Calculated properties

When the vapor-phase conversion of Ti(CH3)Br3 and Al(CH3)3 into Ti(CH3)2Br2 and Al(CH3)2Br by exchange of ligands is calculated with r2SCAN-D4//ωB97X-D3(BJ) (remark: not checked against measurements; a lower saddle may exist), the transition-state enthalpy at 298 K (relative to the separated reactants, singlet path, step 1 of 2) is -11.8 kJ/mol.
We ran PW6B95-D3(BJ)//ωB97X-D3(BJ) on the gas-phase oxidative addition Ni(CO)3 + PH3 → NiH(PH2)(CO)3 (remark: the same calculation in ωB97M-V missed its lab check on activation energies; a far lower saddle may exist) and found that its transition-state enthalpy at 298 K (relative to the separated reactants, singlet path, step 2 of 2) is 113.6 kJ/mol.
When the homogeneous gas-phase protolytic reaction between MoO(NH2)2Cl2 and NH3 producing MoO(NH2)3Cl and HCl is calculated with CCSD(T)//ωB97X-D3(BJ) (remark: the same calculation in ωB97M-V missed its lab check on activation energies; a lower saddle may exist; its basis overbinds saddles with such heavy atoms, so the barrier is probably too low), the transition-state enthalpy at 298 K (relative to the separated reactants, singlet path, step 2 of 2) is 43.8 kJ/mol.
When the gas-phase ligand exchange W((CH3)3CN)2(N(CH3)2)2 + BH3 → WH((CH3)3CN)2(N(CH3)2) + BH2N(CH3)2 is calculated with PW6B95-D3(BJ)//ωB97X-D3(BJ) (remark: not checked against measurements), the transition-state enthalpy at 298 K (relative to the separated reactants, singlet path, step 2 of 2) is -101.3 kJ/mol.
We ran PBE0-D3(BJ)//ωB97X-D3(BJ) on the gas-phase ligand exchange IrF6 + Ga(CH3)3 → Ir(CH3)F5 + Ga(CH3)2F (remark: not checked against measurements; DFT didn't confirm the whole path; strong spin-orbit coupling is left out) and found that its transition-state enthalpy at 298 K (relative to the separated reactants, quartet path, step 2 of 2) is -86.0 kJ/mol.
We ran r2SCAN-D4//ωB97X-D3(BJ) on the vapor-phase conversion of InCl3 and BBr3 into InBrCl2 and BBr2Cl by exchange of ligands (remark: not checked against measurements) and found that its transition-state enthalpy at 298 K (relative to the separated reactants, singlet path, step 2 of 2) is -36.9 kJ/mol.
We ran r2SCAN-D4//ωB97X-D3(BJ) on the gas-phase ligand exchange Co(Me-amd)2 + Al(CH3)3 → Co(Me-amd)(CH3) + Al(Me-amd)(CH3)2 (Me-amd: N,N'-dimethylacetamidinate) (remark: not checked against measurements) and found that its transition-state enthalpy at 298 K (relative to the separated reactants, quartet path, step 2 of 2) is -84.3 kJ/mol.
We ran PBE0-D3(BJ)//ωB97X-D3(BJ) on the gas-phase protolysis TaI5 + HN(CH3)2 → Ta(N(CH3)2)I4 + HI (remark: the same calculation in ωB97M-V missed its lab check on activation energies; part of the path wasn't followed, so the barrier may be higher) and found that its transition-state enthalpy at 298 K (relative to the separated reactants, singlet path, step 2 of 2) is 4.0 kJ/mol.
When Mo(N(CH3)2)4 + SiH2Cl2 → Mo(N(CH3)2)3(SiHCl2) + HN(CH3)2 (silylation, gas phase) is calculated with r2SCAN-D4//ωB97X-D3(BJ) (remark: not checked against measurements; part of the path wasn't followed, so the barrier may be higher), the transition-state enthalpy at 298 K (relative to the separated reactants, singlet path, step 2 of 2) is 97.1 kJ/mol.
When the ligand swap between (COD)Pt(CH3)2 and GeH4 in the gas phase, forming (COD)PtH(CH3) + GeH3CH3 (cod: 1,5-cyclooctadiene) is calculated with PW6B95-D3(BJ)//ωB97X-D3(BJ) (remark: not checked against measurements), the transition-state enthalpy at 298 K (relative to the separated reactants, singlet path, step 1 of 2) is 62.2 kJ/mol.
When the vapor-phase conversion of MoO2I2 and BCl3 into MoO2ClI and BCl2I by exchange of ligands is calculated with r2SCAN-D4//ωB97X-D3(BJ) (remark: not checked against measurements; a lower saddle may exist), the transition-state enthalpy at 298 K (relative to the separated reactants, singlet path, step 1 of 2) is 43.8 kJ/mol.
We ran r2SCAN-D4//ωB97X-D3(BJ) on the gas-phase ligand exchange IrCl(CO)3 + SiH2Cl2 → IrH(CO)3 + SiHCl3 (remark: not checked against measurements) and found that its transition-state enthalpy at 298 K (relative to the separated reactants, singlet path, step 1 of 2) is 9.6 kJ/mol.